At the r²SCAN+U linear response level, beta-FeNaO2 (transition: Néel) shows a linear-response MFA antiferromagnetic transition temperature T_N of 1097 K, a Curie-Weiss temperature from linear response of -1054 K, a magnon bandwidth from linear-response theory of 121 meV and a spin-wave velocity (linear response) of 36.3 km/s. At the r²SCAN+U linear response level, LiNi3AlO5 (lithium nickel aluminum oxide) in C2/m, no. 12 (transition: Néel) shows a linear-response MFA antiferromagnetic transition temperature T_N of 320 K, a Curie-Weiss temperature from linear response of -202 K, a magnon bandwidth from linear-response theory of 93 meV and a spin-wave velocity (linear response) of 31.1 km/s.